MgCd3Te4 (I-42m), +1.5% biaxial strain in the (110) plane by PBEsol+D3(BJ) -> calculated electronic band gap 0.93 eV
Ag2 Co3 Cu2 (#8), 15 GPa by PBEsol -> unit-cell parameter a 10.89 Å, unit cell dimension b 2.558 Å, unit-cell edge length c 6.202 Å, theoretical density 10.60 g cm⁻³, average nearest-neighbor distance 2.437 Å, distance from copper to the closest atom in its first coordination shell 2.389 Å
Al1 Co1 Ti1 (#189) by SevenNet-l3i5 (machine-learned potential) -> Voigt–Reuss–Hill shear modulus 37.54 GPa, Hill-averaged Young's modulus 105.2 GPa, stiffness matrix element C11 251.9 GPa, stiffness matrix element C12 213.4 GPa, stiffness matrix element C13 132.4 GPa, stiffness matrix element C33 200.8 GPa
Ru2NiSnSi2 (P4/mmm), on the lattice of Ru2NiGeSi2 by PBEsol (remark: doubtful: a control may not isolate what it is meant to, or may not be quite as described) -> Voigt–Reuss–Hill shear modulus 92.04 GPa, Hill-averaged Young's modulus 250.9 GPa, stiffness matrix element C11 433.6 GPa, stiffness matrix element C12 205.8 GPa, stiffness matrix element C13 254.7 GPa, stiffness matrix element C33 460.6 GPa
Ba1 Ge1 Na2 S1 Se3 (#35) by PBEsol -> mh* (harmonic average over directions) 1.096 m_0, ΔE vs. Cm order 0.970 meV/atom
Ge2 S1 Se1 Sn2 Te2 (#6), 3 GPa by HSE06 -> longest Se–neighbour distance in the first coordination sphere 2.937 Å, relative volume change -6.979 %
Cr1 Ni2 Rh1 (#22) by PBEsol+DMFT -> calculated electronic band gap 0.00 eV
sodium hexafluoroiridate(IV) (Na2IrF6) (#162), 5 GPa by HSE06 -> calculated electronic band gap 2.03 eV
AgNaAl2Te4 (I-4) by r2SCAN -> calculated electronic band gap 2.02 eV
Pb5ZnSe6 (C2/m) by r2SCAN -> heat of formation -0.62 eV/atom
Fe1 Mn2 Ni8 Pt1 (#8) by PBEsol+DMFT -> calculated electronic band gap 0.00 eV
Sr3CdO4 (Pm-3m) by r2SCAN+SOC -> calculated minimum direct band gap 1.137 eV